Calculated properties

HZO (HfZrO$_4$) (#7), Si-C pair (SiHf–CO), polar orthorhombic phase, Hf and Zr in alternate (001) planes, charge +2, at a 4-fold site of O, C1 symmetry
functional: PBEsol at r2SCAN's lattice
average C–O bond length over 2 bonds to the defect C: 1.458 Å
average Si–O bond length over 2 bonds to the defect Si: 1.735 Å

monoclinic zirconium oxide (#14), Ga-C pair (GaZr–CO), charge +3, at a 3-fold site of O, C1 symmetry
functional: RPBE at r2SCAN's lattice
average C–O bond length over 2 bonds to the defect C: 1.280 Å